According to DFT-r2SCAN, In(Ge) in chalcopyrite cadmium germanium arsenide (1 in 8) has a unit cell dimension a of 5.972 Å, a c lattice constant of 11.49 Å, a ⟨dNN⟩ (dopant site, 4-fold coordination) of 2.611 Å and a relative change in volume per atom of 1.421 %.
At the DFT-r2SCAN level, FeCo5B2 [P21] shows an E_form of -0.14 eV atom⁻¹.
At the DFT-HSE06 level, Sc3In2Te6 [C2/m] shows a computed band gap Eg of 0.00 eV.
At the DFT-HSE06 level, Sn(Si) in BaCuAlSi2 [I-4m2] (1 in 10) shows a density of states N(E) averaged over approximately EF ± 0.4 eV of 0.184 states/eV per atom.
According to DFT-PBEsol, Cl(O) in Rb2BaO2 [C2/m] (1 in 14) (remark: doubtful) has a total spin moment ms of the cell of 0.000 μB and a maximum site-projected spin moment of 0.000 μB.
At the EV93 level, Ca2MnTaO6 [P21/m] shows a net spin moment of 0.40 μ_B/atom.
At the r2SCAN+D3(BJ) level, neutral Os(i) in Sr2OsH6 [Fm-3m] (72-atom cell, from the pure elements) shows a defect formation energy of 4.35 eV.
According to DFT-PBEsol, ZnIn2Se3S [Cm] (remark: doubtful) has a static dielectric constant κ of 11.5.
At the DFT-PBEsol level, P(B) in Ti2TaB6 [P6/mmm] (1 in 18) shows a density of states N(E) averaged over approximately EF ± 0.4 eV of 0.271 states/eV per atom.
According to DFT-PBEsol, a neutral Tl vacancy (site 2 of 2) in FrTl2In [P21/m] (32-atom cell) has a density of states N(E) averaged over approximately EF ± 0.4 eV of 0.487 states/eV per atom.
According to DFT-HSE06, MgScSnN3 [Cc] has a unit cell dimension a of 10.43 Å, a b-axis length of 6.005 Å and a c lattice constant of 5.370 Å.
At the WC level, the (010) surface of SrMg3SnN4 [Cm] (3.4 Å film) (remark: doubtful: it includes the strain energy of another functional's geometry) shows a surface energy of 1.46 J m-2.
At the rigid-ion Morse (force field) level, the (110) surface of Li2SiO3 (lithium metasilicate) [Cmc21] (4.7 Å film) shows a surface energy of 1.00 J m-2.
At the DFT-r2SCAN level, Cd(Si) in Si (silicon) [Ia-3] (1 in 64) shows a unit cell dimension a of 6.656 Å, a ⟨dNN⟩ (dopant site, 4-fold coordination) of 2.616 Å and a relative change in volume per atom of 0.418 %.
According to DFT-PBEsol, the (110) surface of LiScIrSb [F-43m] (4.5 Å film) has a work function of 2.78 eV.
According to DFT-r2SCAN, Mo3Ni [Pm-3n] has an atomic volume of 14.4 Å^3/atom.